First-principles data

r2SCAN meta-GGA predicts that Ba3MoS6 (C2) has a mean atomic volume of 28.2 Å^3/atom.

r2SCAN meta-GGA gives Ag4CdFe2SnO8 (P2/c) a magnetization M of 0.00 μ_B/atom.

r2SCAN meta-GGA gives PON (Cmcm) an electronic part of the relative permittivity at the r²SCAN level of 4.37.

r²SCAN+rVV10 gives the (40-1) face of VSCl (C2/m) a surface energy of 0.29 J/m².

DFT (PBEsol) gives Ni3In (P63/mmc) a rigidity modulus of 63 GPa and a Young modulus of 169 GPa.

Experiment gives SnS2 (P-3m1) a formation enthalpy of -154 kJ/mol (298 K). r²SCAN+rVV10 gives 2H-SnS2 (P-3m1) a formation energy of -0.52 eV atom⁻¹.

r2SCAN meta-GGA gives MoCu3 (P-1) a mean atomic volume of 12.6 Å^3/atom.

r2SCAN meta-GGA predicts that AuGa3O6 (Pmna) has a theoretical electronic band gap of 2.09 eV.